First-principles data

Crystal  Symmetry  Case  Method  Remark  γ$_{surf}$ [J/m²]
Mg5Pd6Sn  P2/m  (001) surface, 13.2 Å film  SevenNet-0 (machine-learned potential)  doubtful  1.11
Rb2PdH4  I4/mmm  (100) surface, 15.0 Å film  DFT-HSE06  -  0.22
Fr2PtH2  I4/mmm  (100) surface, 4.4 Å film  DFT-PBEsol  -  0.30
ScTi2Zn6  P6/mmm  (10-10) surface, 6.4 Å film  r2SCAN+rVV10  -  1.97